Computed values

InRuO4 in P21/c by r²SCAN => G 82 GPa, elastic modulus 217 GPa
Nb6Ni6Zn in R-3m by r²SCAN => G 95 GPa, elastic modulus 247 GPa
BiMgO3 in P21/c by r²SCAN => G 65 GPa, elastic modulus 168 GPa
Ti15WS32 in R-3m by r²SCAN => G 34 GPa, elastic modulus 85 GPa
Ti2Se in Pnma by r²SCAN => G 75 GPa, elastic modulus 191 GPa
NiAs-type titanium monosulphide by r²SCAN => G 83 GPa, elastic modulus 210 GPa
GdCuW2O8 in P-1 by r2SCAN+U => G 45 GPa, elastic modulus 120 GPa
Cu16Zn7TiSn8Se24S8 in P1 by r²SCAN => G 27 GPa, elastic modulus 71 GPa
MgFeCrO4 in P4122 by r2SCAN+U => G 86 GPa, elastic modulus 225 GPa
AgIn24As7Se48 in P1 by r2SCAN+rVV10 => G 9 GPa, elastic modulus 25 GPa
half-Heusler yttrium palladium bismuthide in F-43m by r²SCAN => G 42 GPa, elastic modulus 109 GPa
La3Te4 in I-43d by r²SCAN => G 22 GPa, elastic modulus 58 GPa
CdInCrS4 in Imma by r²SCAN => G 30 GPa, elastic modulus 80 GPa
Li3Mg5PbSb3 in R3m by r2SCAN+rVV10 => G 30 GPa, elastic modulus 73 GPa
Zn4BeS5 in I-4m2 by r2SCAN+rVV10 => G 40 GPa, elastic modulus 103 GPa
wurtzite-stannite Cu2ZnGeS4 in Pmn21 by r²SCAN => G 37 GPa, elastic modulus 97 GPa